{"compound": "monoclinic AgZnF4", "space_group": "P2_1/c, no. 14", "method": "r2SCAN shifted to the HSE06 gap", "direct absorption edge (α = 1 μm⁻¹) [eV]": 2.78, "calculated absorption onset energy minus bandgap [eV]": 0.07, "direct absorption edge (α = 10 μm⁻¹) [eV]": 2.91, "direct optical absorption coefficient α at λ = 589 nm [per μm]": 0.00, "limiting efficiency of a 0.5-micrometre-thick solar cell based on the direct absorption spectrum [%]": 7.2}
{"compound": "monoclinic Pd5ZnAl6", "space_group": "P2/m, no. 10", "method": "r2SCAN meta-GGA", "number of 4d electrons per palladium atom in filled states": 9.4, "E_F-referenced center of mass of the occupied Pd 4d partial DOS [eV]": -4.27, "number of 3d electrons per zinc atom in filled states": 9.9, "E_F-referenced center of mass of the occupied Zn 3d partial DOS [eV]": -8.43, "number of 3p electrons per aluminum atom in filled states": 2.3, "E_F-referenced center of mass of the occupied Al 3p partial DOS [eV]": -4.45}
{"compound": "monoclinic Y3Ag4AlS8", "space_group": "C2/m, no. 12", "method": "r2SCAN+rVV10 shifted to the HSE06 gap", "refractive index at 589 nm for light polarized along b": 2.80, "589 nm refractive index for polarization 28° off the c-axis": 2.82, "n(589 nm) at 11° from the a axis": 2.92}
{"compound": "Sc2MnRu3", "space_group": "P63/mmc", "method": "r2SCAN meta-GGA", "magnitude of the Mn quadrupole coupling constant [MHz]": 31.1, "highest nuclear quadrupole resonance frequency of manganese [MHz]": 9.33, "EFG V_zz (Ru) [×10²¹ V/m²]": 3.90, "ruthenium electric field gradient (EFG) asymmetry parameter": 0.33, "magnitude of the Ru quadrupole coupling constant [MHz]": 43.3, "highest nuclear quadrupole resonance frequency of ruthenium [MHz]": 12.7}
{"compound": "monoclinic K3Cu3Nb2Se8", "space_group": "C2/c, no. 15", "method": "r2SCAN+rVV10", "average electron effective mass [mₑ]": 4.20}
{"compound": "Li4(OH)3I", "space_group": "P21/m", "method": "HSE06 hybrid DFT", "calculated smallest direct gap [eV]": 5.61, "calculated band gap with SOC [eV]": 5.32, "calculated lowest direct bandgap including spin-orbit interaction [eV]": 5.32}
{"compound": "triclinic C10H10Br6N2O2U", "space_group": "P-1, no. 2", "method": "r2SCAN+rVV10", "elastic stiffness C44 [GPa]": 11.2, "elastic stiffness C55 [GPa]": 3.5, "elastic stiffness C66 [GPa]": 6.4, "elastic stiffness C14 [GPa]": -2.4, "elastic stiffness C15 [GPa]": -0.8, "elastic stiffness C16 [GPa]": -2.3}
{"compound": "cubic CsPbBO3", "space_group": "P2_13, no. 198", "method": "r2SCAN meta-GGA", "Pugh ratio (K/G)": 6.16, "longitudinal sound velocity v_L [km s⁻¹]": 2.02, "speed of sound (transverse waves) [km s⁻¹]": 0.74, "mean acoustic wave velocity [km s⁻¹]": 0.84, "Θ_D [K]": 90, "amorphous limit of the lattice thermal conductivity [W/m-K]": 0.25}